Q: What does r2SCAN with spin–orbit coupling give for C₂₈H₂₆N₂O₄Ti in C2?
A: The hole-band spin splitting is 0.00 meV and the conduction band spin-splitting energy is 0.00 meV.

Q: What does r2SCAN with spin–orbit coupling give for ZrK₂I₆ in R3̄?
A: The hole-band spin splitting is 0.00 meV, the valence-band spin-splitting strength α_v is 0.00 eV Å, the conduction band spin-splitting energy is 0.00 meV and the conduction-band spin-splitting constant α is 0.00 eV Å.

Q: What does r2SCAN with spin–orbit coupling give for RhAgRb₂Br₆ in P3̄m1?
A: The hole-band spin splitting is 0.00 meV, the valence-band spin-splitting strength α_v is 0.00 eV Å, the conduction band spin-splitting energy is 0.00 meV and the conduction-band spin-splitting constant α is 0.00 eV Å.

Q: What does r2SCAN with spin–orbit coupling give for HfCaLi₂F₈ in I4̄?
A: The hole-band spin splitting is 1 meV and the conduction band spin-splitting energy is 18 meV.

Q: What does r2SCAN with spin–orbit coupling give for CdAl4O7 in C2/c?
A: The hole-band spin splitting is 0.00 meV, the valence-band spin-splitting strength α_v is 0.00 eV Å, the conduction band spin-splitting energy is 0.00 meV and the conduction-band spin-splitting constant α is 0.00 eV Å.

Task: estimate the r2SCAN with spin–orbit coupling result for Cd₃As₂O₈ in P1̄.
Answer: hole-band spin splitting 0.00 meV, valence-band spin-splitting strength α_v 0.00 eV Å, conduction band spin-splitting energy 0.00 meV and conduction-band spin-splitting constant α 0.00 eV Å

Q: What does r2SCAN with spin–orbit coupling give for wolframite-type MgMoO4 in P2/c?
A: The hole-band spin splitting is 0.00 meV, the valence-band spin-splitting strength α_v is 0.00 eV Å, the conduction band spin-splitting energy is 0.00 meV and the conduction-band spin-splitting constant α is 0.00 eV Å.

Q: What does r2SCAN with spin–orbit coupling give for ThPbLi₂Br₈ in P1̄?
A: The hole-band spin splitting is 0.00 meV, the valence-band spin-splitting strength α_v is 0.00 eV Å, the conduction band spin-splitting energy is 0.00 meV and the conduction-band spin-splitting constant α is 0.00 eV Å.

Task: estimate the r2SCAN with spin–orbit coupling result for In₂Tl₃Br₅ in C2/m.
Answer: hole-band spin splitting 0.00 meV, valence-band spin-splitting strength α_v 0.00 eV Å, conduction band spin-splitting energy 0.00 meV and conduction-band spin-splitting constant α 0.00 eV Å

Q: What does r2SCAN with spin–orbit coupling give for C20H16Br2 in P-1?
A: The hole-band spin splitting is 0.00 meV, the valence-band spin-splitting strength α_v is 0.00 eV Å, the conduction band spin-splitting energy is 0.00 meV and the conduction-band spin-splitting constant α is 0.00 eV Å.

Q: What does r2SCAN with spin–orbit coupling give for PdMgF₆ in P3̄1c?
A: The hole-band spin splitting is 0.00 meV, the valence-band spin-splitting strength α_v is 0.00 eV Å, the conduction band spin-splitting energy is 0.00 meV and the conduction-band spin-splitting constant α is 0.00 eV Å.

Task: estimate the r2SCAN with spin–orbit coupling result for C₁₃H₁₈N₄S in P1̄.
Answer: hole-band spin splitting 0.00 meV, valence-band spin-splitting strength α_v 0.00 eV Å, conduction band spin-splitting energy 0.00 meV and conduction-band spin-splitting constant α 0.00 eV Å

Q: What does r2SCAN with spin–orbit coupling give for NpNa₅O₆ in C2/m?
A: The hole-band spin splitting is 0.00 meV, the valence-band spin-splitting strength α_v is 0.00 eV Å, the conduction band spin-splitting energy is 0.00 meV and the conduction-band spin-splitting constant α is 0.00 eV Å.

Q: What does r2SCAN with spin–orbit coupling give for PdAg₂F₄ in I4/mmm?
A: The hole-band spin splitting is 0.00 meV, the valence-band spin-splitting strength α_v is 0.00 eV Å, the conduction band spin-splitting energy is 0.00 meV and the conduction-band spin-splitting constant α is 0.00 eV Å.

Q: What does r2SCAN with spin–orbit coupling give for LiBr₃ in R3̄m?
A: The hole-band spin splitting is 0.00 meV, the valence-band spin-splitting strength α_v is 0.00 eV Å, the conduction band spin-splitting energy is 0.00 meV and the conduction-band spin-splitting constant α is 0.00 eV Å.

Task: estimate the r2SCAN with spin–orbit coupling result for SnZnSr₂Se₅ in Cmc2₁.
Answer: hole-band spin splitting 0.00 meV, valence-band spin-splitting strength α_v 0.06 eV Å, conduction band spin-splitting energy 0.00 meV and conduction-band spin-splitting constant α 0.07 eV Å

Task: estimate the r2SCAN with spin–orbit coupling result for tetragonal KBH₄.
Answer: hole-band spin splitting 0.00 meV, valence-band spin-splitting strength α_v 0.00 eV Å, conduction band spin-splitting energy 0.00 meV and conduction-band spin-splitting constant α 0.00 eV Å

Task: estimate the r2SCAN with spin–orbit coupling result for HgBr in I4/mmm.
Answer: hole-band spin splitting 0.00 meV, valence-band spin-splitting strength α_v 0.00 eV Å, conduction band spin-splitting energy 0.00 meV and conduction-band spin-splitting constant α 0.00 eV Å

Task: estimate the r2SCAN with spin–orbit coupling result for ZrAgRbSe₂S in P2₁/m.
Answer: hole-band spin splitting 0.00 meV, valence-band spin-splitting strength α_v 0.00 eV Å, conduction band spin-splitting energy 0.00 meV and conduction-band spin-splitting constant α 0.00 eV Å

Q: What does r2SCAN with spin–orbit coupling give for C₁₀H₁₆Cl₂N₄O₃ in P1̄?
A: The hole-band spin splitting is 0.00 meV, the valence-band spin-splitting strength α_v is 0.00 eV Å, the conduction band spin-splitting energy is 0.00 meV and the conduction-band spin-splitting constant α is 0.00 eV Å.

Q: What does r2SCAN with spin–orbit coupling give for C16H17ClO4 in P-1?
A: The hole-band spin splitting is 0.00 meV, the valence-band spin-splitting strength α_v is 0.00 eV Å, the conduction band spin-splitting energy is 0.00 meV and the conduction-band spin-splitting constant α is 0.00 eV Å.

Task: estimate the r2SCAN with spin–orbit coupling result for RbMg2Cl5 in Cmcm.
Answer: hole-band spin splitting 0.00 meV, valence-band spin-splitting strength α_v 0.00 eV Å, conduction band spin-splitting energy 0.00 meV and conduction-band spin-splitting constant α 0.00 eV Å

Q: What does r2SCAN with spin–orbit coupling give for Ca₃BO₃P in P6₃/mmc?
A: The hole-band spin splitting is 0.00 meV, the valence-band spin-splitting strength α_v is 0.00 eV Å, the conduction band spin-splitting energy is 0.00 meV and the conduction-band spin-splitting constant α is 0.00 eV Å.

Q: What does r2SCAN with spin–orbit coupling give for protoamphibole Mg₇Si₈O₂₂F₂?
A: The hole-band spin splitting is 0.00 meV, the valence-band spin-splitting strength α_v is 0.00 eV Å, the conduction band spin-splitting energy is 0.00 meV and the conduction-band spin-splitting constant α is 0.00 eV Å.

Task: estimate the r2SCAN with spin–orbit coupling result for W₂TlRbO₈ in P3̄m1.
Answer: hole-band spin splitting 0.00 meV, valence-band spin-splitting strength α_v 0.00 eV Å, conduction band spin-splitting energy 0.00 meV and conduction-band spin-splitting constant α 0.00 eV Å

Task: estimate the r2SCAN with spin–orbit coupling result for PbCdIn2Br6 in P4mm.
Answer: hole-band spin splitting 23 meV, valence-band spin-splitting strength α_v 0.25 eV Å, conduction band spin-splitting energy 180 meV and conduction-band spin-splitting constant α 0.70 eV Å

Task: estimate the r2SCAN with spin–orbit coupling result for BP₂H₅ in P1.
Answer: hole-band spin splitting 0.00 meV and conduction band spin-splitting energy 8 meV

Task: estimate the r2SCAN with spin–orbit coupling result for GeAs₄Se₇ in P3̄m1.
Answer: hole-band spin splitting 0.00 meV, valence-band spin-splitting strength α_v 0.00 eV Å, conduction band spin-splitting energy 0.00 meV and conduction-band spin-splitting constant α 0.00 eV Å

Task: estimate the r2SCAN with spin–orbit coupling result for OsBaO₅ in Imm2.
Answer: hole-band spin splitting 0.00 meV, conduction band spin-splitting energy 30 meV and conduction-band spin-splitting constant α 0.11 eV Å

Task: estimate the r2SCAN with spin–orbit coupling result for RhCs₂Br₅ in I4mm.
Answer: hole-band spin splitting 39 meV, valence-band spin-splitting strength α_v 0.21 eV Å, conduction band spin-splitting energy 0.00 meV and conduction-band spin-splitting constant α 0.08 eV Å

Q: What does r2SCAN with spin–orbit coupling give for LiGeTaO5 in P21/c?
A: The hole-band spin splitting is 0.00 meV, the valence-band spin-splitting strength α_v is 0.00 eV Å, the conduction band spin-splitting energy is 0.00 meV and the conduction-band spin-splitting constant α is 0.00 eV Å.

Task: estimate the r2SCAN with spin–orbit coupling result for C₁₀H₁₀O₄ in P1̄.
Answer: hole-band spin splitting 0.00 meV, valence-band spin-splitting strength α_v 0.00 eV Å, conduction band spin-splitting energy 0.00 meV and conduction-band spin-splitting constant α 0.00 eV Å